HfZrCl8 (P2) by PET-MAD-S 1.6+D3(BJ) (machine-learned potential) => formation energy per atom -2.16 eV atom⁻¹
B2 CoAl (Pm-3m), at 10 GPa by PET-MAD-S 1.6 (machine-learned potential) => volume per atom 10.6 Å³/atom
Al1 Pt1 (Pm-3m), lattice parameters set to NiAl values by optB88-vdW => D(E) averaged from about 0.2 eV below to about 0.2 eV above EF 0.291 states/eV per atom, mean Fermi speed 10.73 10⁵ m/s
ZrTaTi2Si4 (Pmm2), at 6 GPa by revTPSS => volume per atom 14.8 Å³/atom
RbIF2 (R-3m) by PBEsol => lowest zone-centre optic mode frequency (negative when imaginary) -31.83 cm⁻¹
hcp yttrium (P63/mmc), uniaxial strain ∥ [11-20]: +1.5%, transverse dimensions constant by LDA => D(E) averaged from about 0.2 eV below to about 0.2 eV above EF 1.900 states/eV per atom, mean Fermi speed 2.636 10⁵ m/s, elastic strain energy 1.643 meV atom⁻¹, tension-positive uniaxial stress 1.149 GPa
spinel magnesium gallium oxide, biaxial ε∥ = -3%, (001) plane by PBE => conduction-band effective mass 0.28 m₀
Al2 N1 P1 (P-6m2) by r2SCAN (remark: doubtful: the gap is so narrow that the bands may be inverted) => conduction-band effective mass 0.06 m₀